| Formula | Case | Method | Remark | Result |
|---|---|---|---|---|
| hydroxylated m-ZrO₂(1̄11) surface (4.5 bridging OH/nm²) | reaction O-H* + SiMe2(NMe2)2 → O-SiMe2(NMe2)* + HNMe2 (SiMe2(NMe2)2 = bis(dimethylamino)dimethylsilane), 1.33 nm² supercell, gas pressure 10 Pa | transition-state theory on r2SCAN+rVV10 | this method missed its lab check on sticking probabilities; includes a rearrangement of the surface | Arrhenius Ea of the reaction from the adsorbed state at 250 °C 1.03 eV; log10 of the forward prefactor in s⁻¹ at 250 °C, with the adsorbed state as the initial state 13.6; log10[k(250 °C)/s⁻¹] for the adsorbed precursor state reacting 3.6 |
| methylated amorphous SiO2 (a model of SiOCH), with 2.8 Si-CH3 and 1.4 OH per nm² | reaction O-H* + Ru(dmpd)2 → O-Ru(dmpd)* + Hdmpd (Ru(dmpd)2 = bis(2,4-dimethylpentadienyl)ruthenium), 1.45 nm² cell, gas at 10 Pa | transition-state theory on optB88-vdW//r2SCAN+rVV10 | r2SCAN+rVV10 missed its lab check on sticking probabilities; one patch of a glass that a learned potential made; the saddle may be that of another motion; the slab may have a lower form | Arrhenius Ea of the reaction from the adsorbed state at 250 °C 1.28 eV; log10[k(250 °C)/s⁻¹] for the adsorbed precursor state reacting 1.2; log10 kr (reverse reaction, kr in s⁻¹) at 250 °C 3.6; log10 of the reaction probability at 250 °C -7.0 |
| amorphous HfO₂ film surface with an areal OH density of 6.7/nm² | reaction Hf(NMe2)4 → HfC8H24N4(H)* (in which the surface's O-H bond parts, with what it took from the surface in brackets; Hf(NMe2)4 = tetrakis(dimethylamido)hafnium) at a full inhibitor layer of aniline (bound by aniline + OH* → C6H6N* + H2O; 4.2 per nm²), less one molecule per cell,, 1.19 nm² supercell, gas pressure 10 Pa | transition-state theory on optB88-vdW//r2SCAN+rVV10 | not checked against measurements; from a constrained structure, not a true saddle; one patch of a glass that a learned potential made; with estimated vibrations | Arrhenius Ea of the reaction from the adsorbed state at 250 °C 0.09 eV; log10[k(250 °C)/s⁻¹] for the adsorbed precursor state reacting 9.1; log10 kr (reverse reaction, kr in s⁻¹) at 250 °C 12.0; log10 of the gross forward rate per site in s⁻¹ at 250 °C, not corrected for the reverse reaction 3.8 |
| amorphous Al2O3 with 7.2 OH per nm² | reaction O-H* + Ru(EtCp)2 → O-Ru(EtCp)* + EtCpH (Ru(EtCp)2 = bis(ethylcyclopentadienyl)ruthenium), 1.11 nm² cell, gas at 10 Pa | transition-state theory on ωB97M-V//r2SCAN+rVV10 | r2SCAN+rVV10 missed its lab check on sticking probabilities; includes a surface proton's move; one patch of a glass that a learned potential made; the slab has a lower form | Arrhenius Ea of the reaction from the adsorbed state at 250 °C 2.22 eV; log10[k(250 °C)/s⁻¹] for the adsorbed precursor state reacting -10.0 |
| bare TiN(100) | reaction BuCN → C5H8N* + H* (by C-H scission, on the surface's metal atoms; BuCN = pentanenitrile), 1.16 nm² cell, gas at 10 Pa | transition-state theory on r2SCAN+rVV10 | this method missed its lab check on sticking probabilities | Arrhenius Ea of the reaction from the adsorbed state at 250 °C 1.19 eV; log10 of the forward prefactor in s⁻¹ at 250 °C, with the adsorbed state as the initial state 12.6; log10[k(250 °C)/s⁻¹] for the adsorbed precursor state reacting 1.1; log10 kr (reverse reaction, kr in s⁻¹) at 250 °C 0.7; log10 of the reaction probability at 250 °C -7.1 |
| amorphous Si₃N₄ with 4.3×10¹⁴ cm⁻² NH₂ and 4.3×10¹⁴ cm⁻² NH | reaction [C4H6O2]H* + RuO4 → [C4H6O2]ORuO2(OH)* at a full inhibitor layer of butanoic acid (bound by nPrCOOH + NH2* → C4H7O2* + NH3; 4.3 per nm²), less one molecule per cell,, 1.16 nm² supercell, gas pressure 10 Pa | transition-state theory on optB88-vdW//r2SCAN+rVV10 | not checked against measurements; its edge-sharing tetrahedra may be unusually reactive; one patch of a glass that a learned potential made; the slab has a lower form; with estimated vibrations | Arrhenius Ea of the reaction from the adsorbed state at 250 °C 0.99 eV; log10[k(250 °C)/s⁻¹] for the adsorbed precursor state reacting 2.8; log10 kr (reverse reaction, kr in s⁻¹) at 250 °C -0.5; log10 of the reaction probability at 250 °C -8.5 |
| amorphous InGaZnO₄ film surface with an areal OH density of 6.9/nm² | reaction HfCl4 → HfCl3* + Cl* at a full inhibitor layer of (dimethylamino)trimethylsilane (bound by SiMe3(NMe2) + H* → SiC3H9* + C2H7N; 3.4 per nm²), less one molecule per cell,, 1.16 nm² supercell, gas pressure 10 Pa | transition-state theory on HSE06-D3(BJ)//r2SCAN+rVV10 | not checked against measurements; from a constrained structure, not a true saddle; one patch of a glass that a learned potential made; the slab has a lower form; the top may be a constrained point on the way into the layer; with estimated vibrations | Arrhenius Ea of the reaction from the adsorbed state at 250 °C 0.11 eV; log10[k(250 °C)/s⁻¹] for the adsorbed precursor state reacting 11.1; log10 kr (reverse reaction, kr in s⁻¹) at 250 °C -2.0; log10 of the gross forward rate per site in s⁻¹ at 250 °C, not corrected for the reverse reaction 3.7 |
| W(110) (clean surface) | reaction Hf(OtBu)4 → C16H35HfO4* + H* (by C-H scission; Hf(OtBu)4 = tetrakis(tert-butoxo)hafnium) at a full inhibitor layer of 3-hexyne (bound by hexyne → C6H9* + ½ H2; 3.4 per nm²), 1.48 nm² supercell, gas pressure 10 Pa | transition-state theory on r2SCAN+rVV10 | not checked against measurements; with estimated vibrations | Arrhenius Ea of the reaction from the adsorbed state at 250 °C 2.54 eV; log10 of the forward prefactor in s⁻¹ at 250 °C, with the adsorbed state as the initial state 9.7; log10[k(250 °C)/s⁻¹] for the adsorbed precursor state reacting -14.7; log10 kr (reverse reaction, kr in s⁻¹) at 250 °C 8.8; log10 of the reaction probability at 250 °C -28.4 |
| bare Mo(110) | reaction MoOCl4 → MoOCl3* + Cl* at a full inhibitor layer of butylphosphonic acid (bound by BuPO3H2 → PC4H10O3* + ½ H2; 5.9 per nm²), less one molecule per cell,, 1.54 nm² cell, gas at 10 Pa | transition-state theory on optB88-vdW//r2SCAN+rVV10 | not checked against measurements; each molecule is taken to wait as the bound ion; from a constrained structure, not a true saddle; the adsorbed precursor is ionized, so this holds only at about one per cell; the inhibitors move aside, over an unknown barrier; the reference layer relaxed to a lower form; the top may be a constrained point on the way into the layer; with estimated vibrations | Arrhenius Ea of the reaction from the adsorbed state at 400 °C 1.88 eV; log10[k(400 °C)/s⁻¹] for the adsorbed precursor state reacting -1.9; log10 of the gross forward rate per site in s⁻¹ at 400 °C, not corrected for the reverse reaction -1.9 |
| Ru(0001) (clean surface) | reaction HfCp(NMe2)3 → C11H22HfN3* + H* (by C-H scission; HfCp(NMe2)3 = (cyclopentadienyl)tris(dimethylamido)hafnium) at a full inhibitor layer of butanoic acid (bound by nPrCOOH → C4H7O2* + ½ H2; 6.3 per nm²), less one molecule per cell,, 1.57 nm² supercell, gas pressure 10 Pa | transition-state theory on rev-vdW-DF2//r2SCAN+rVV10 | not checked against measurements; from a constrained structure, not a true saddle; with estimated vibrations | Arrhenius Ea of the reaction from the adsorbed state at 250 °C 5.26 eV; log10[k(250 °C)/s⁻¹] for the adsorbed precursor state reacting -42.3; log10 of the reaction probability at 250 °C -57.6 |
| Co(0001) (clean surface) | reaction MoCl5 → MoCl5* (between the inhibitors) at a full inhibitor layer of acetic acid (bound by AcOH → C2H3O2* + ½ H2; 6.8 per nm²), less one molecule per cell,, 1.47 nm² supercell, gas pressure 10 Pa | transition-state theory on optB88-vdW//r2SCAN+rVV10 | not checked against measurements; from a constrained structure, not a true saddle; the adsorbed precursor is ionized, so this holds only at about one per cell; the inhibitors move aside, over an unknown barrier; the top may be a constrained point on the way into the layer; with estimated vibrations | Arrhenius Ea of the reaction from the adsorbed state at 400 °C 0.24 eV; log10[k(400 °C)/s⁻¹] for the adsorbed precursor state reacting 10.4; log10 of the gross forward rate per site in s⁻¹ at 400 °C, not corrected for the reverse reaction 4.1 |
| amorphous Ta2O5 with 4.7 OH per nm² | reaction C5H7O2* + H2 → Hacac + H* at a full inhibitor layer of acetylacetone (enol) (bound by Hacac + OH* → C5H7O2* + H2O; 3.1 per nm²), 1.27 nm² cell, gas at 10 Pa | transition-state theory on optB88-vdW//r2SCAN+rVV10 | r2SCAN+rVV10 missed its lab check on layers' densities and losses; one patch of a glass that a learned potential made; the slab has a lower form | Arrhenius Ea of the reaction from the adsorbed state at 250 °C 1.26 eV; log10[k(250 °C)/s⁻¹] for the adsorbed precursor state reacting -1.8; Arrhenius activation energy for product desorption into the gas phase at 250 °C 1.10 eV; log10 of the first-order rate constant for desorption of the gaseous product in s⁻¹ at 250 °C 8.5; log10 of the reaction probability at 250 °C -18.8 |
| amorphous MoO₃ with 4.1 OH/nm² (model of the native oxide on Mo) | reaction [C2H3O2]* + HfCl4 → Cl* + [C2H3O2]HfCl3* at a full inhibitor layer of acetic acid (bound by AcOH + OH* → C2H3O2* + H2O; 4.1 per nm²), 1.46 nm² supercell, gas pressure 10 Pa | transition-state theory on optB88-vdW//r2SCAN+rVV10 | not checked against measurements; a lower path may exist; a structure isn't fully relaxed; from a constrained structure, not a true saddle; one patch of a glass that a learned potential made; other bonds change too; the reference layer relaxed to a lower form; with estimated vibrations | Arrhenius Ea of the reaction from the adsorbed state at 250 °C 0.87 eV; log10[k(250 °C)/s⁻¹] for the adsorbed precursor state reacting 4.7; log10 of the gross forward rate per site in s⁻¹ at 250 °C, not corrected for the reverse reaction 3.0 |
| Cu(111) (clean surface) | reaction C2H5* + H2 → C2H6 + H* at a full inhibitor layer of iodoethane (bound by EtI → C2H5* + I*; 2.7 per nm²), 1.48 nm² supercell, gas pressure 10 Pa | transition-state theory on rev-vdW-DF2//r2SCAN+rVV10 | r2SCAN+rVV10 missed its lab check on layers' densities and losses | Arrhenius Ea of the reaction from the adsorbed state at 250 °C 0.63 eV; log10[k(250 °C)/s⁻¹] for the adsorbed precursor state reacting 3.9; log10 kr (reverse reaction, kr in s⁻¹) at 250 °C -5.5; Arrhenius activation energy for product desorption into the gas phase at 250 °C 0.21 eV; log10 of the first-order rate constant for desorption of the gaseous product in s⁻¹ at 250 °C 11.6; log10 of the reaction probability at 250 °C -8.3 |
| pristine C54-TiSi₂(001) | reaction [C6H6N]* + MoCl5 → Cl* + [C6H6N]MoCl4 at a full inhibitor layer of aniline (bound by aniline → C6H6N* + H*; 4.5 per nm²), 1.57 nm² supercell, gas pressure 10 Pa | transition-state theory on optB88-vdW//r2SCAN+rVV10 | not checked against measurements; from a constrained structure, not a true saddle; the adsorbed precursor is ionized, so this holds only at about one per cell; the slab has a lower form; with estimated vibrations | Arrhenius Ea of the reaction from the adsorbed state at 400 °C 2.12 eV; log10[k(400 °C)/s⁻¹] for the adsorbed precursor state reacting -3.3 |
| amorphous TiO₂ film surface with an areal OH density of 4.1/nm² | reaction C3H9OSi* + H2O → C3H10OSi + OH* at a full inhibitor layer of (dimethylamino)trimethylsilane (bound by SiMe3(NMe2) + H* → SiC3H9* + C2H7N; 3.4 per nm²), 1.46 nm² supercell, gas pressure 10 Pa | transition-state theory on rev-vdW-DF2//r2SCAN+rVV10 | r2SCAN+rVV10 missed its lab check on layers' densities and losses; one patch of a glass that a learned potential made | Arrhenius Ea of the reaction from the adsorbed state at 250 °C 0.67 eV; log10[k(250 °C)/s⁻¹] for the adsorbed precursor state reacting 4.9; log10 kr (reverse reaction, kr in s⁻¹) at 250 °C 12.9; log10 of the reaction probability at 250 °C -7.5 |